| Compound | Space group | Case | Theory | Computed Eg [eV] |
|---|---|---|---|---|
| AlWO₄ | C2/m | +1% biaxial strain in the (010) plane | DD-r2SCANH | 2.82 |